Computed values

- Zn₄GeSiO₈ in I-4, neutral O self-interstitial, 42-atom cell, μi = μi(pure element): SevenNet-0 (machine-learned potential) ΔEf 1.98 eV
- MoWSe₂Te₂ in P3m1, neutral missing Se atom (site 3 of 4), 36-atom cell, μi = μi(pure element): PET-OMat-S (machine-learned potential) (remark: doubtful: it includes the strain energy of another functional's geometry) ΔEf 3.03 eV
- Al₂InAsSb₂ in I-4m2, neutral missing As atom, 30-atom cell, μi = μi(pure element): SevenNet-0 (machine-learned potential) ΔEf 2.91 eV
- CuPt-ordered In2PAs in R3m, neutral H interstitial, 28-atom cell, from the pure elements: MACE-MPA-0+D3(BJ) (machine-learned potential) ΔEf 0.97 eV
- V₃As₂Se₃ in P31m, neutral vanadium antisite on the As site, 24-atom cell, μi = μi(pure element): AM05 (remark: doubtful: it includes the strain energy of another functional's geometry) ΔEf 0.36 eV
- Sn₆Ge₅Si in P1, neutral H interstitial defect, 24-atom cell, μi = μi(pure element): DFT (r2SCAN) ΔEf 1.25 eV
- monoclinic hafnium oxide in P2₁/c, neutral missing Hf atom, Hf-rich case, periodic cell with 24 atoms: DFT (PBEsol) ΔEf 17.50 eV
- tetragonal diplatinum silicide, neutral Pt self-interstitial, Pt-rich case, periodic cell with 24 atoms: PET-MAD-S 1.6 (machine-learned potential) (remark: doubtful) ΔEf 3.17 eV
- Pb₃SSeTe in P3m1, neutral missing Pb atom (next to 3 S and 3 Se), 24-atom cell, μi = μi(pure element): DFT (PBEsol) (remark: doubtful: it includes the strain energy of another functional's geometry) ΔEf 2.24 eV
- ordered Mo₀.₅W₀.₅S₂ in P-6m2, neutral Mo antisite on the S site (next to 3 Mo), (0001) biaxial strain ε = -1%, 24-atom cell, relative to the pure elements: MACE-MPA-0 (machine-learned potential) (remark: doubtful: it includes the strain energy of another functional's geometry) ΔEf 4.19 eV
- AlInSc₂O₆ in R3, neutral missing O atom (site 1 of 2), 40-atom cell, μi = μi(pure element): BLYP (remark: doubtful: it includes the strain energy of another functional's geometry) ΔEf 4.36 eV
- ordered Cs₀.₅K₀.₅F in P4/mmm, neutral missing F atom (next to 4 Cs and 2 K), 32-atom cell, μi = μi(pure element): DFT (PBEsol) ΔEf 5.98 eV